First-principles data

With GGA-PBEsol, we obtain for a substitutional iridium impurity at the cadmium site in zinc-blende cadmium monosulfide (substitution level 1/16) a substitution energy of 3.51 eV. With GGA-PBEsol, we obtain for a neutral cadmium antisite on the lead site (next to 5 S and 1 Te) in Pb2Cd2S3Te (P1, #1) (32-atom supercell, referenced to the pure elements) a defect formation energy of 0.07 eV. Calculations on a neutral tin vacancy (next to 6 S) in a sheet of Sn2PtS5Se (27 atoms per supercell) with HSE12 (remark: doubtful) yield a CBM depth below vacuum of 4.19 eV. Calculations on a neutral tungsten antisite on the tantalum site in TaWSSe3 (P-3m1, #164) (36-atom supercell, referenced to the pure elements) with PET-MAD-S 1.6 (machine-learned potential) (remark: doubtful: it includes the strain energy of another functional's geometry) yield a defect formation energy of 0.62 eV.